Computed values

A sheet of Sn2SSe3 [Pmn21] (1 layer) was studied in r2SCAN+D3(BJ) (remark: doubtful), where its VBM depth below vacuum equals 6.34 eV.
A (11$\bar{2}$0)-oriented surface of YbZn$_2$As$_2$ [P$\bar{3}$m1] (8.3 Å thick layer) was studied in rMS-RPBEl (remark: 4f levels left out), where its VBM depth below vacuum equals 4.00 eV.
Within HISS, a two-dimensional crystal of SrThBr$_6$ [Pmma] (1L) is found to have a VBM depth below vacuum of 7.88 eV.
A (010)-oriented surface of InAl$_2$B$_2$As$_5$ [Cm] (5.6 Å thick layer) was studied in HSE06, where its VBM depth below vacuum equals 5.50 eV.
Within MS0, a (110)-oriented surface of NaLi$_2$Sb [Fm$\bar{3}$m] (12.0 Å thick layer) is found to have a VBM depth below vacuum of 3.82 eV.
A (100)-oriented surface of ordered Cd$_{0.25}$Zn$_{0.75}$O [I$\bar{4}$2m] (7.0 Å thick layer) was studied in HSEsol, where its VBM depth below vacuum equals 7.25 eV.
Within PBEsol, a (100)-oriented surface of BaY$_2$NiO$_5$ [Immm] (5.6 Å thick layer) (remark: not the ground state) is found to have a VBM depth below vacuum of 3.24 eV.
The (010) surface of CsRb2LaF6 [C2/m] (14.0 Å film) was studied in r2SCAN+SOC, where its VBM depth below vacuum equals 7.17 eV.